DFT results

1. amorphous ternary oxide containing indium and zinc in a mole ratio of 1 to 5, Zn atom (bonded to 4 O and 1 H; to 4 O without the defect; 2.05 Å from the defect) at interstitial H (charge -1; as H on metal; nearest metals Zn at 1.6 Å, Zn at 1.9 Å, Zn at 2.1 Å, Zn at 3.0 Å and Zn at 3.1 Å): LAK on r2SCAN geometries (remark: such values missed their lab check; a learned potential made the glass; usually not the lowest form at this charge) quadrupole coupling C_Q of ⁶⁷Zn -13.6 MHz
2. amorphous ternary oxide containing gallium and zinc in a mole ratio of 1 to 5, Zn atom (bonded to 4 O; 3.53 Å from the defect) at interstitial H (charge -1; as H on metal; nearest metals Zn at 1.6 Å, Zn at 1.7 Å, Zn at 2.4 Å, Zn at 2.4 Å and Zn at 3.0 Å): HSE06 on r2SCAN geometries (remark: such values missed their lab check; a learned potential made the glass; usually not the lowest form at this charge) quadrupole coupling C_Q of ⁶⁷Zn 12.9 MHz